First-principles data

WMoGe$_4$(0 1 0) slab (Cmmm), 12.3 Å film
functional: GGA-PBEsol
work function: 4.5 eV

Sc$_5$As$_4$Se (Immm)
functional: r²SCAN
formation energy: -1.7 eV/atom